First-principles data

With ωB97M-V//ωB97X-D3(BJ), we obtain for gaseous CoCp(PF3) (name: (cyclopentadienyl)(trifluorophosphine)cobalt) (remark: spin-contaminated) a ΔE_relax (anion, neutral geometry → anion geometry) of -0.60 eV.